Calculated properties

- Ti2HfNb2C5 [R3m], neutral Nb-on-Ti antisite (site 2 of 2), 40-atom cell: WC N(E) within ~0.4 eV of EF 0.290 states/eV per atom
- In7P2Sb5 [Cm, #8], neutral vacancy on the In sublattice (site 7 of 7), supercell size: 42 atoms: HSE calculated E_LUMO − E_HOMO 0.000 eV
- cooperite (PtS), Mo at the Pt position, site fraction 1/16: BEEF-vdW (remark: doubtful: the moment doesn't fit the electron count, so bands are partly filled on this k-mesh) cell spin magnetic moment 1.063 μB, largest local magnetic moment (spin contribution) 0.642 μB
- MnAu8Cu2 [C2/m], (001) surface, 12.1 Å film: r²SCAN surface energy 1.14 J/m^2
- In3TiGa5Sb9 [Cc, #9], pair in the far arrangement: GGA-PBEsol (remark: doubtful: the moment doesn't fit the electron count, so bands are partly filled on this k-mesh) cell spin magnetic moment 1.882 μB, largest local magnetic moment (spin contribution) 0.735 μB
- Zr8Ga4BC3 [R-3m, #166]: HSE calculated bandgap energy 0.00 eV
- InAl3GaSb5 [Cm, #8]: r²SCAN E_f -0.24 eV/atom
- V3W2Al [P4/mmm, #123], neutral antisite W on the Al sublattice, supercell size: 24 atoms: optB86b-vdW N(E) within ~0.4 eV of EF 0.855 states/eV per atom